DFT results

Formula	Case	Method	Remark	Result
the aqueous oxidation of the Si-Si bond of SiF-Si at a corner of a ten-atom cage cut from silicon and capped with H, as on a (111) face (a cluster model of silicon) by peracetic acid with HF	3 further explicit waters, etchant at 1 mol/L, its parts already together, multistep oxidation	r2SCAN-D4/SMD//B3LYP-D4	this method missed its lab check	ΔG‡ at 25 °C (maximum rise in G from the reactants or any prior minimum) 61.6 kJ/mol; log₁₀(k_TST/s⁻¹) per bond (25 °C, [preassociated etchant] = 1 M) 2.0
the aqueous cleavage of the Sn-O bond of Sn(OH)3-OIn(OH)2(H2O) (a cluster model of an oxide of In, Ga, Zn or Sn, such as IGZO or ITO) by HF2⁻	3 further explicit waters, etchant at 1 mol/L, a path on which the metal first binds the new group	ωB97M-V/C-PCM//B3LYP-D4	this method missed its lab check; includes the metal's uptake of water; the metal may hold too few waters; forms with a further bridge, which can be much lower, were left out	Gibbs free energy of the product complex relative to the separated reactants at 25 °C -140.1 kJ/mol
amorphous Ga2O3 (a-Ga2O3)	nearest metal to an H on metal at interstitial H (charge -1)	HSE06 ΔSCF on r2SCAN geometries	not checked against measurements; a learned potential made the glass; without the cell's charged background, about 0.2 eV higher per unit of positive charge; some sites aren't minima in HSE06; some sites include a lasting rearrangement of the glass; most sites probably have a lower form	Ga 2p BE shift vs. the defect-free film's Ga mean (average of 33 Ga sites) -0.41 eV; lowest shift in Ga 2p core-electron binding energy (ΔCEBE) among 33 gallium sites, measured from the gallium mean in the defect-free film -0.92 eV; Ga 2p core-level binding energy shift relative to the Ga average in the defect-free film (maximum over 33 sites where the atom is Ga) 0.11 eV; Ga 2p XPS binding energy shift from the gallium average of the defect-free film, mean of the 18 sites coordinated to 3 O and 1 H -0.34 eV; Ga 2p XPS binding energy shift from the gallium average of the defect-free film, mean of the 12 sites coordinated to 4 O and 1 H -0.50 eV; Ga 2p XPS binding energy shift from the gallium average of the defect-free film, mean of the 3 sites coordinated to 5 O and 1 H -0.55 eV
Al(Me-amd)Cl2 adsorbed on Ni2Al3(10-11) with Al termination	Me-amd: N,N'-dimethylacetamidinate	rev-vdW-DF2	-	d_C–C of the adsorbed species 1.53 Å; length of the longest Al-Cl bond within the adsorbed species 2.34 Å